DFT results

Calculations on substitutional F at the O site in low-density amorphous InGaZnO4 (ρ = 4.75 g/cm³) (at an O site originally bonded to Ga at 1.86 Å, Zn at 1.96 Å, Zn at 2.00 Å, Zn at 2.07 Å, Fermi level at the conduction band minimum, against ½F2 and ½O2) with r2SCAN (remark: a learned potential made the glass; not checked against measurements; one site in one model; in a larger cell the conduction band may take its electrons) yield a defect formation energy E^f[X^q] for q = -1 of 0.73 eV.